Formula; Space group; Case; Functional; Remark; Electron affinity [eV]
Al2Ga4AsSb5; C2; (100) surface plane, 19.2 Å thin film; HSE06; -; 3.95
GaCd2CuS4; Cm; (010) surface plane, 3.9 Å thin film; LDA; -; 3.96
Sr2ZnNAs; P21/m; (100) surface, 6.5 Å film; TM; -; 1.83
MoWSSe3; P2/m; nanosheet, 1-layer; HISS; doubtful; 3.61
tellurium(IV) oxide; Ima2; (010) surface plane, 13.1 Å thin film; HISS; -; 3.74
HfY2O5; Cmcm; (001) surface plane, 16.1 Å thin film; HSE06; -; 1.18
NiSrF4; Cmc21; (010) surface plane, 21.5 Å thin film; r2SCAN; not the ground state; 3.54
BPSe4; I-4; (100) surface plane, 8.4 Å thin film; PBEsol; -; 5.22
Ti2GeO6; P42/mnm; (001) surface plane, 4.4 Å thin film; HSE06; -; 3.12
Bi2Sb2S3Te3; P2/m; sheet, 1 layer; TASK; -; 4.33
Ga5P3As2; Imm2; (100) surface plane, 7.8 Å thin film; r2SCAN; -; 3.99
Cs2PoCl2Br4; I4/mmm; (101) surface plane, 6.3 Å thin film; HISS+SOC; -; 4.24
InSbTe3; Pnma; nanosheet, 4-layer slab; rVV10; -; 4.67
lead polonide; Fm-3m; (001) surface plane, 16.4 Å thin film; HSE12s; -; 4.01
Nb2ScO6; P21/c; (001) surface plane, 11.3 Å thin film; MS-B86bl; -; 3.94
BaCaC2O6; P21/m; (010) surface, 5.2 Å film; HISS; -; 1.63